Computed values

## Nd5 Sn1 Te5 (C2/m, monoclinic)
r2SCAN+rVV10 results
heat of formation: -1.61 eV/atom

## Pt3 Y4 (I-43d, cubic)
DFT-PBEsol results
heat of formation: -1.04 eV/atom

## Ba1 P1 Rb1 S4 (Pnma, orthorhombic)
hybrid DFT (HSE06) results
heat of formation: -1.34 eV/atom

## Ca1 Cu2 P2 (I4/mmm, tetragonal)
r2SCAN+rVV10 results
heat of formation: -0.66 eV/atom

## Mg3 Te4 Zn1 (P1, triclinic)
r2SCAN+rVV10 results
heat of formation: -0.89 eV/atom

## CoSn15Te16 (P1)
r2SCAN+rVV10 results
heat of formation: -0.24 eV/atom

## Bi3 O1 Se3 (P63/m, hexagonal)
r2SCAN+rVV10 results
heat of formation: -0.54 eV/atom

## Li1 Rb1 S1 (P4/nmm, tetragonal)
r2SCAN+rVV10 results
heat of formation: -1.41 eV/atom